Computed values

formula	case	functional	remark	result
isolated neutral Ta–Pb diatomic system	CM-frame energies, classical scattering off the repulsive wall of the lowest electronic state found	scalar-relativistic r2SCAN	not checked against measurements	momentum-transfer cross section (at 100 eV) 5.95 Å²; momentum-transfer cross section (at 300 eV) 3.89 Å²; momentum-transfer cross section (at 1000 eV) 2.28 Å²; momentum-transfer cross section (at 3000 eV) 1.33 Å²
α-cristobalite SiO2(101) with 4.9 single silanols per nm²	band of the Si-O stretch of O bonded to Hf and Si (mixed with the Hf-O stretch of O bonded to Hf and Si; one mode per cell) at the reacting site before the step O-HfCl3* + H2Se → O-HfCl2(SeH)* + HCl (earlier: HfCl4 binds at O-H and loses Cl as HCl), 1.6 nm² cell	DFT (PBEsol)	not checked against measurements	infrared intensity (per cell, field normal to the surface) 330 km/mol